transition-state theory on RPBE predicts that a single Ru adatom at an A step (with a square microfacet) of fcc Co(111) (remark: the same calculation in r2SCAN+rVV10 missed its lab check on barriers; the prefactor is assumed, and may be tenfold off) has a frequency per pathway of exchange descent at the step edge at 25 °C of 1.1e+09 s⁻¹, a frequency per pathway of exchange descent at the step edge at 100 °C of 5e+09 s⁻¹, a frequency per pathway of exchange descent at the step edge at 250 °C of 2.8e+10 s⁻¹ and a frequency per pathway of exchange descent at the step edge at 400 °C of 7.1e+10 s⁻¹.